DFT results

## atomic hydrogen on Mo(321) at a preadsorbed ethylbenzene coverage of 1.8 nm⁻², 1.67 nm² cell, PhEt: ethylbenzene
rev-vdW-DF2 results
shortest bond from adsorbate H to surface Mo: 1.90 Å